According to r2SCAN, cubic Rb₂ReF₆ in Fm-3m has a computed min. direct gap of 2.69 eV.